Simulation summary

Formula & Space group & Functional & B0 [GPa] \\
\hline
chalcopyrite CuBS₂ & - & r²SCAN & 123 \\
VCo₂Cu & Fm3̄m & r²SCAN & 193 \\
YNi2Ge2 & I4/mmm & r²SCAN & 130 \\
CuZn₄As₃ & Cm & r²SCAN+rVV10 & 68 \\